First-principles data

With r2SCAN+rVV10, we obtain for In3SbS4 (space group R-3m) a magnetization M of 0.00 μB per atom. Calculations on CrMnIr₄ (space group Pmmn, no. 59) with DFT (PBEsol) yield a bulk elastic modulus of 309 GPa. With r2SCAN+U, we obtain for the (001) surface of MgVSiO4 (space group Imma) (remark: may be polar) a surface energy σ of 1.41 J/m². With r2SCAN meta-GGA, we obtain for cubic perovskite BaCrO₃ a bulk elastic modulus of 180 GPa.